CHGNet 0.3.0 (machine-learned potential) run on tetragonal BiVO4 (P4/nbm, No. 125), (100) face, 11.2 Å film finished: surface energy γ = 0.16 J m-2
r²SCAN run on tetragonal Li4RhH4 (I4/m, No. 87), (001) face, 8.1 Å film (remark: doubtful: it includes the strain energy of another functional's geometry) finished: surface energy γ = 0.69 J m-2
r²SCAN run on hexagonal MoRu3 (P63/mmc, No. 194), (0001) face, 4.3 Å film (remark: doubtful: it includes the strain energy of another functional's geometry) finished: surface energy γ = 2.50 J m-2
GGA-PBE run on monoclinic Y2Sc3AlN6 (C2/m, No. 12), (010) face, 14.6 Å film finished: surface energy γ = 2.16 J m-2
PET-OMat-S (machine-learned potential) run on monoclinic Na3HF2 (C2/m, No. 12), (100) face, 5.0 Å film finished: surface energy γ = 0.55 J m-2
MACE-MPA-0 (machine-learned potential) run on orthorhombic Mg2CdZnO4 (Amm2, No. 38), (010) face, 4.0 Å film finished: surface energy γ = 2.72 J m-2
revPBE run on tetragonal CaCo2P2 (I4/mmm, No. 139), (100) face, 7.7 Å film (remark: doubtful: it includes the strain energy of another functional's geometry) finished: surface energy γ = 1.31 J m-2
r²SCAN run on rhombohedral Bi (R-3m, No. 166), (0001) face, 3.9 Å film finished: surface energy γ = 0.15 J m-2 [expt.: Bi (phase not stated): mean surface energy 0.55 J/m² (523 K, approximate value)]
PET-OMAD-S (machine-learned potential) run on rhombohedral GaP (R-3m, No. 166), (0001) face, 6.4 Å film finished: surface energy γ = 0.98 J m-2 [expt.: GaP (zinc-blende, F-43m): surface energy 1.9 J/m² ((110) face)]
GGA-PBEsol run on AgAu2 (Immm), (010) surface, 6.1 Å film finished: surface energy γ = 1.20 J m-2
MACE-MPA-0 (machine-learned potential) run on monoclinic Cd2V2O7 (C2/m, No. 12), (110) face, 16.6 Å film finished: surface energy γ = 0.29 J m-2
WC run on tetragonal FeNiZnSn (P4mm, No. 99), (110) face, 4.3 Å film (remark: doubtful: it includes the strain energy of another functional's geometry) finished: surface energy γ = 1.20 J m-2